Calculated properties

formula & case & functional & remark & adsorption energy, with more negative values meaning stronger binding [eV] \\
\hline
chd adsorbed on Ru(0001) precovered with 0.6 cymene per nm² & 1.59 nm² cell, chd: 1,3-cyclohexadiene, cymene: p-cymene & RPBE//rev-vdW-DF2 & the same calculation in rev-vdW-DF2 missed its lab check on clean surfaces & -0.35 \\